When Ni incorporated on the Bi sublattice (Ni_Bi) (site 2 of 2) in GeBi4Te7 (P-3m1, #164) (1/12 substitution) is calculated with r²SCAN+rVV10, the lattice constant a is 4.316 Å, the lattice constant c is 24.21 Å, the mean distance from the doped site to its 6 nearest neighbours is 2.763 Å and the change in volume per atom is -2.861 %.
We ran MACE-MPA-0 (machine-learned potential) on gallium(II) oxide (Immm, #71) and found that its bulk modulus is 90 GPa.